Calculated properties

Calculations on aqueous [Cu(C4H4NO2)(H2O)4]⁺ (square pyramidal, doublet, ligand bound by 1 amide N; ligand, in any protonation state: succinimidate) with B3LYP-D4/C-PCM with no outer waters yield a bond length from Cu to the ligand's amide N of 2.018 Å, a distance from Cu to the nearest coordinated water oxygen of 2.003 Å and a maximum Cu–O(water) bond length of 2.284 Å.